amorphous Si–Ca–O (26.7 at.% Si, 9.9 at.% Ca and 63.4 at.% O) / r²SCAN+rVV10 (remark: a learned potential made the glass) / density d: 2.59 g/cc
amorphous Hf–Ba–O (29.8 at.% Hf, 5.3 at.% Ba and 64.9 at.% O) / r²SCAN+rVV10 (remark: a learned potential made the glass) / density d: 8.60 g/cc
amorphous ZrTa (atomic ratio Zr:Ta = 63:37) / r²SCAN (remark: a learned potential made the glass) / volumetric mass density: 9.637 g/cc / mean coordination: 12.453 / bond length (mean): 3.127 Å / formation energy: 0.178 eV/atom
amorphous Si47Hf32Y21 oxide / r²SCAN+rVV10 (remark: a learned potential made the glass) / density d: 5.19 g/cc
amorphous GeAsTeS (atomic ratio Ge:As:Te:S = 40:13:16:31) / r²SCAN+rVV10 (remark: a learned potential made the glass) / density d: 4.29 g/cc
amorphous Sn–Zn–Si–O (24.4 at.% Sn, 10.7 at.% Zn, 1.8 at.% Si and 63.1 at.% O) / r²SCAN+rVV10 (remark: a learned potential made the glass) / density d: 6.14 g/cc
amorphous Si59La27Al14 oxynitride with 18% N / r²SCAN+rVV10 (remark: a learned potential made the glass) / volumetric mass density: 3.904 g/cc / modulus of elasticity: 91.130 GPa / mean coordination of the cations: 4.866 / bond length (mean): 2.024 Å / formation energy: -2.878 eV/atom
amorphous Si–Al–O–N (29.8 at.% Si, 9.9 at.% Al, 32 at.% O and 28.3 at.% N) / r²SCAN+rVV10 (remark: a learned potential made the glass) / density d: 2.83 g/cc